Computed values

crystal	symmetry	system	method	remark	result
α-cristobalite SiO₂(101) surface with 4.9 single silanol groups per nm²	-	loss peak (mostly the O-H stretch of weakly hydrogen-bonded OH bonded to Si; the highest in wavenumber of 3 such) in the infrared difference spectrum (after less before, reacting groups only, field normal to the surface, 20 cm-1 line width) of the step O-MoOCl3* + NH3 → O-MoOCl2(NH2)* + HCl (earlier: MoOCl4 binds at O-H and loses Cl as HCl), cell covering 1.6 square nanometres	r2SCAN+rVV10	such values missed their lab check in r2SCAN+rVV10; the product may have lower forms	harmonic normal-mode frequency 3789 1/cm
clean (110) facet of NiAl	-	ordered monolayer of the sulfonic acid C6H6O3S (R-SO3H → RSO3* + ½ H2, R = phenyl), 4.33 × 10¹⁴ molecules/cm², 2 per cell	optB88-vdW on rev-vdW-DF2 geometries	not checked against measurements; noisy by about 0.05 eV	Φ_bare 4.88 eV
O/Nb(100) (single adatom)	-	-	RPBE	the same calculation in r2SCAN+rVV10 missed its lab check on barriers	minimum activation energy for surface diffusion by hopping 0.355 eV
decomposition of adsorbed RhCl(PF₃)₂ to adsorbed RhCl(PF₃) and adsorbed PF₃ on Rh(211) with 11.2 preadsorbed B atoms per nm²	-	1.78 nm² of surface per periodic cell	harmonic transition-state theory on RPBE//rev-vdW-DF2	the surface itself rearranges; a bond is so stretched that an adsorbate may be little more than its pieces; it may split as it lands; may be too fast, as any rise to the separated fragments isn't counted	log10 k_fwd (s⁻¹) at 200 °C 11.2; log10 k_fwd (s⁻¹) at 300 °C 11.4; log10 k_fwd (s⁻¹) at 400 °C 11.5
B on Si's site near the interface of nitrided SiO2 on 4H-SiC(11-20)	-	1.9 Å into the 4H-SiC from interface 1	TASK	one site in one model; one charge is only metastable; the same calculation in HSE06 missed its lab check	defect level (+1/0) above EV of 4H-SiC -0.46 eV
C	Fd-3m	Li on C's site, charge 0, spin 3/2, about C3v symmetry, nucleus: Li with 4 C at 1.74 to 1.78 Å, part of the defect, 1.74 Å from the atom with the most spin	hybrid DFT (HSE06)	-	smallest-magnitude principal value of the ⁷Li hyperfine tensor -3.48 MHz; ⁷Li A-tensor eigenvalue with the second-largest absolute value -5.36 MHz; largest-magnitude principal component of the ⁷Li HFC tensor -5.36 MHz
third intermediate in the aqueous oxidation of the Si-Si bond of SiF3-SiF3 (a cluster model of silicon) by peracetic acid	-	3 further explicit waters, etchant at 1 mol/L, multistep oxidation; at this point: with the bond whole	ωB97M-V/SMD//B3LYP-D4	-	bond order (Wiberg) of the Si–Si linkage to the departing fragment 0.77; q_IAO(central Si) 1.52 e; net atomic charge of the leaving Si from IAO population analysis 1.59 e
the reaction AlH2Br* → AlH2* + Br* on W(110)	-	-	harmonic transition-state theory on RPBE//rev-vdW-DF2	-	log10 k_fwd (s⁻¹) at 200 °C 4.7; log10 k_fwd (s⁻¹) at 300 °C 6.1; log10 k_fwd (s⁻¹) at 400 °C 7.1; 300 °C reverse rate constant per site at unit coverages, log10(k/s⁻¹) 7.1; reactive sticking coefficient at 300 °C (log10) 0.0
conversion of adsorbed CH₃O and adsorbed NH₃ into adsorbed CH₃OH and adsorbed NH₂ on Hf/N-terminated HfN(100)	-	-	harmonic transition-state theory on r2SCAN+rVV10//rev-vdW-DF2	the same calculation in rev-vdW-DF2 missed its lab check on barriers; a lower minimum lies just before the saddle	log₁₀(k1/s⁻¹), forward step, per site with θ = 1 for each adsorbed reactant, T = 200 °C 0.8; log₁₀(k1/s⁻¹), forward step, per site with θ = 1 for each adsorbed reactant, T = 300 °C 2.6; log₁₀(k1/s⁻¹), forward step, per site with θ = 1 for each adsorbed reactant, T = 400 °C 4.0
clean C54-TiSi₂(001)	-	surface Ti atom (bonded to H and 8 Si, and to Si of the adsorbate; level with the adsorbate-free surface's top heavy atom; one of 2 alike) beside intact adsorbed SiH3, at a coverage of 0.64/nm²	r2SCAN ΔSCF on r2SCAN+rVV10 geometries	its lab check passed, but had no case like this; the thin slab distorts; the surface is metastable, as it has a lower form; its calibration, in a metal, may not carry over	BE(Ti 2p3/2) relative to the Fermi edge with single-line experimental calibration 453.91 eV
interstitial F in a non-crystalline In-Ga-Zn mixed oxide (In:Ga:Zn = 1:2:1 by moles of metal)	-	Fermi level at the conduction band edge, relative to ½F₂	HISS	a learned potential made the glass; not checked against measurements	standard deviation of the defect formation energy across sites (q = -1) 0.23 eV
elementary step *H₂O + *O → 2 *OH over Ir(100)	-	-	optB88-vdW//rev-vdW-DF2	not checked against measurements	reaction energy relative to isolated adsorbed species, without coadsorbate interactions -0.47 eV
amorphous Ga-Zn-O (Ga:Zn = 2:1) containing one interstitial O₂ molecule	-	-	HISS	a learned potential made the glass; not checked against measurements; it may sooner change its charge at most sites; a lower hop is often missed; one hop doesn't show how mobile it is	standard deviation across sites next to voids of the minimum single-jump diffusion barrier of O₂ (q = 0) 1.14 eV
Nb_Ga-doped α-Ga₂O₃ (R-3c) at 6.25% Ga-site occupancy (2.6×10^21 cm^-3)	-	neutral dopants on a regular lattice, r2SCAN cell of the dopant-free crystal, SOC off	HSE06 on r2SCAN geometries	not checked against measurements	theoretical VBM-referenced mean energy of the in-gap impurity band (IB) for majority spin 4.22 eV; theoretical energy of the in-gap impurity band bottom in the majority-spin channel with respect to the valence band edge 4.18 eV; theoretical top of the spin-up (majority) in-gap impurity band, referenced to the valence band top 4.26 eV; electron filling of the in-gap majority-spin dopant band 100 %; weight of the majority-spin in-gap impurity states on the Nb site 80 %; weight of the majority-spin in-gap impurity band on the neighbors of Nb 11 %
beta-Ga₂O₃	-	Ni substitutional on Ga, q = +1 defect at the Ga(oct) position	r2SCAN + T-matrix	not checked against measurements; the defect's scattering is probably a little low; a charged defect's resonance can depend on the cell's size; the change in the bonds probably reaches beyond the atoms calculated	frequency of the lowest phonon-scattering resonance, sharp or broad, determined from scattering phase shifts 5.2 THz
amorphous In-Ga oxide (In:Ga = 1:5)	-	Ga atom (bonded to 5 O; 3.92 Å from the defect) at an O vacancy holding one H (charge -1; as H on metal; the missing O was bonded to 1 In and 2 Ga; nearest metals Ga at 1.4 Å, Ga at 1.6 Å, In at 2.4 Å, Ga at 2.9 Å and Ga at 3.4 Å)	DFT (r2SCAN)	not checked against measurements; a learned potential made the glass; metals trap two of the electrons, and in HSE06 such forms are almost never as stable as charge +1; without the cell's charged background, about 0.2 eV higher per unit of positive charge; with the core hole its sign may differ	initial-state chemical shift of the Ga 1s binding energy from its mean in the defect-free film -0.18 eV; Ga 1s BE shift (initial state only, same atom, defective minus pristine) -0.15 eV
polar orthorhombic (Pca21) ZrO₂ with Y on 12.5% of the cation sites and compensating vacancies on 3.12% of the O sites	-	polar-phase (111) in-plane lattice, ε∥ = +2%, this phase in its lowest-energy epitaxial orientation, single quasirandom Zr₂₈Y₄O₆₂ supercell	r2SCAN+rVV10	the best-oriented polar phase is strongly distorted	volume per cation 35.42 Å3; average biaxial film stress σf (compressive negative) 5.5 GPa
GaN(0001) with θ(F) = 3/4 ML, 1 ML being one per top Ga	-	recoil ejection of Ga from the surface, outward normal recoil of Ga (3 Ga-N, 2 Ga-F surface bonds, depth 1.78 Å below the top atom), cell area 1.05 nm², 0 K	PBEsol on r2SCAN geometries	not checked against measurements	energy required to fully detach neutral Ga without re-optimisation of any atomic positions 10.98 eV
wurtzite AlN alloyed with Zn and Ti at 8.33% and 8.33% of the cation sites, respectively	-	ε = -1% (biaxial), (0001) film, Al₄₀Zn₄Ti₄N₄₈ SQS supercell, collective wurtzite-to-wurtzite inversion via the layered-hexagonal geometry	r2SCAN+rVV10	-	average anion displacement relative to the cations 1.200 Å; effective charge of an anion over its travel -2.96 e
LiF(100)	-	ligand transfer F* + SiHCl3 → Cl* + SiHFCl2, which hands Cl to a top Li atom (originally bonded to 5 F), 1.18 nm² cell	rev-vdW-DF2//r2SCAN+rVV10	not checked against measurements	adsorption energy E_ads prior to reaction, with negative values for exothermic adsorption -0.28 eV; ΔE (separated reactants → separated products) -0.10 eV; reaction energy to the adsorbed products, referenced to the separated reactants, excluding desorption -0.43 eV; energy to desorb the gaseous product 0.33 eV
Mg-Nb co-doped m-HfO₂ (P21/c), 6.25 cat% Mg and 12.5 cat% Nb	-	fully relaxed, single Hf₂₆Nb₄Mg₂O₆₄ SQS	r2SCAN+rVV10	-	effective coordination number (ECN) of O 3.4; average first-shell bond length of O 2.111 Å
the gas-phase ligand exchange HfHF3 + AlH3 → HfH2F2 + AlH2F	-	-	ωB97X-D3(BJ)	-	r_Hf–H (new bond in product 1) 1.85 Å; Mayer bond order of the new Hf-H bond in the first product 0.97; Hirshfeld atomic charge of hafnium in product 1 0.87 e; newly formed Al–F bond distance in product 2 1.66 Å; BO_Mayer(Al–F) of the new bond in product 2 1.08; Hirshfeld charge at the Al center of the second product 0.61 e
alpha-Al2O3	R-3c	Ga on Al's site next to interstitial O, charge -1, spin 1/2, about C1 symmetry, nucleus: O with 3 Al at 1.85 to 2.05 Å and 1 O at 1.86 Å, part of the defect, 1.86 Å from the atom with the most spin	r2SCAN on HSE06 geometries	this charge is never the stable one	oxygen-17 quadrupole coupling constant (QCC) -6.07 MHz; site spin magnetisation (Voronoi-cell integration) 0.436 electrons
clean Si(001)-(2×1) with its surface layer replaced by Ge	-	reaction Si (second layer) + Ge (top layer) → Si (top layer) + Ge (second layer) (direct exchange between the top two layers; the two bonded atoms swap places directly, with no adatom or vacancy to help), cell cross-section 2.36 nm² parallel to the surface	rev-vdW-DF2//r2SCAN+rVV10	not checked against measurements	forward barrier, highest climb from a minimum to a saddle point 1.45 eV; reverse activation energy, taken as the largest rise from a minimum to a saddle point 1.07 eV